Computed values

optPBE-vdW run on CuB2C8N8, atomically thin sheet finished: theoretical gap between the highest occupied and lowest unoccupied levels = 0.845 eV
optB86b-vdW run on NbTaP2 in Pc, #7, antimony incorporated on the phosphorus sublattice (SbP) (next to 1 Nb and 5 Ta), 1 in 16 finished: theoretical gap between the highest occupied and lowest unoccupied levels = 0.000 eV
HISS run on CaGd2O4 in Fd-3m, P substituting for O, 1 in 16 finished: theoretical gap between the highest occupied and lowest unoccupied levels = 1.694 eV, total magnetic moment per cell = 57 Bohr magnetons, highest spin moment of any atom = 6.934 Bohr magnetons
r2SCAN run on MnNaRb2F6 in I4/mmm, #139, zinc incorporated on the manganese sublattice (ZnMn), 1 in 4 finished: theoretical gap between the highest occupied and lowest unoccupied levels = 0.000 eV
r2SCAN run on Hg7CdS4Se4 in Pm, #6, copper incorporated on the mercury sublattice (CuHg) (site 4 of 7), 1 in 14 finished: theoretical gap between the highest occupied and lowest unoccupied levels = 0.000 eV
LDA run on AgCNS in Pnnm, #58, selenium incorporated on the nitrogen sublattice (SeN), 12.5% Se finished: theoretical gap between the highest occupied and lowest unoccupied levels = 0.448 eV
PBEsol run on Hg3CdS2Te2 in Amm2, #38 finished: theoretical gap between the highest occupied and lowest unoccupied levels = 0.000 eV
DD-RSH-CAM run on Mg5CaAs4 in P-3m1, #164, aluminum incorporated on the magnesium sublattice (AlMg) (site 1 of 3), 1 in 35 finished: theoretical gap between the highest occupied and lowest unoccupied levels = 0.557 eV, total magnetic moment per cell = 1 Bohr magnetons, highest spin moment of any atom = 0.231 Bohr magnetons
LDA run on PdGeS in Pca2_1, #29, neutral germanium vacancy (VGe), 24-atom cell finished: theoretical gap between the highest occupied and lowest unoccupied levels = 0.000 eV
PBEsol run on Co5Ba5O14 in P-3m1, #164, sulfur incorporated on the oxygen sublattice (SO) (site 1 of 3), 1 in 14 finished: theoretical gap between the highest occupied and lowest unoccupied levels = 0.000 eV
PBEsol run on Sn3Pb5Te8 in Cmmm, #65, germanium incorporated on the lead sublattice (GePb) (site 3 of 3), 1 in 10 finished: theoretical gap between the highest occupied and lowest unoccupied levels = 0.000 eV
r2SCAN+rVV10 run on La2H2Cl3I in P3m1, #156, neutral native lanthanum interstitial (La_i), 32-atom cell finished: theoretical gap between the highest occupied and lowest unoccupied levels = 0.000 eV
SCAN run on Ge2Sb4SeTe7 in Pm, #6, bromine incorporated on the tellurium sublattice (BrTe) (site 2 of 7), 1 in 14 finished: theoretical gap between the highest occupied and lowest unoccupied levels = 0.000 eV
CAM-B3LYP run on Na2SVO4F3 in P-1, #2, neutral hydrogen interstitial (H_i), 44-atom cell finished: theoretical gap between the highest occupied and lowest unoccupied levels = 2.018 eV, total magnetic moment per cell = 9 Bohr magnetons, highest spin moment of any atom = 2.268 Bohr magnetons
optPBE-vdW run on Te3Se4 in C2/m, #12 finished: theoretical gap between the highest occupied and lowest unoccupied levels = 0.000 eV
rVV10 run on In8TeS3Se4 in Pm, #6, neutral sulfur on the selenium site (SSe) (site 4 of 4), 32-atom cell finished: theoretical gap between the highest occupied and lowest unoccupied levels = 0.128 eV